DFT results

* KGeI3 (Pm-3m): GGA-PBEsol (remark: doubtful: the gap is so narrow that the bands may be inverted) electron effective mass 0.05 m_0